Calculated properties

[PBEsol on HSE06 geometries] beta-Si3N4, interstitial iron atom (Fe_i), charge 0, spin 1, about S6 symmetry, nucleus: N with 3 Si at 1.73 Å, 3.3 Å from the atom with the most spin, mean of 6 alike: ¹⁴N Fermi contact hyperfine constant = -1.72 MHz, dipolar hyperfine coupling T of ¹⁴N (A∥ = A_iso + 2T) = 0.13 MHz, ¹⁴N NQCC = -2.19 MHz, net spin within the atom's Voronoi cell = -0.011 electrons
[PBEsol on HSE06 geometries] wurtzite GaN, gallium monovacancy next to gallium-site magnesium (VGa–MgGa), charge -1, spin 3/2, about C1 symmetry, nucleus: N with 2 Ga at 1.89 Å and 1 Mg at 2.01 Å, with the most spin: ¹⁴N Fermi contact hyperfine constant = 8.45 MHz, dipolar hyperfine coupling T of ¹⁴N (A∥ = A_iso + 2T) = 10.5 MHz, ¹⁴N NQCC = 3.78 MHz, net spin within the atom's Voronoi cell = 0.742 electrons
[PBEsol on HSE06 geometries] Si2N2O in No. 36, silicon monovacancy next to oxygen-site fluorine (VSi–FO), charge -2, spin 1/2, about C1 symmetry, nucleus: N with 2 Si at 1.62 to 1.63 Å, 3.0 Å from the atom with the most spin: ¹⁴N Fermi contact hyperfine constant = 24.6 MHz, dipolar hyperfine coupling T of ¹⁴N (A∥ = A_iso + 2T) = 5.82 MHz, ¹⁴N NQCC = -1.26 MHz, net spin within the atom's Voronoi cell = 0.132 electrons
[DD-PBE0 on HSE06 geometries] wurtzite AlN in P63mc, As on Al's site, charge -3, spin 1/2, about C1 symmetry, nucleus: N with 3 Al at 1.79 to 1.81 Å, 2.57 Å from the atom with the most spin (remark: this charge is never the stable one): ¹⁴N Fermi contact hyperfine constant = 42.3 MHz, dipolar hyperfine coupling T of ¹⁴N (A∥ = A_iso + 2T) = 8.53 MHz, ¹⁴N NQCC = -0.23 MHz, net spin within the atom's Voronoi cell = 0.174 electrons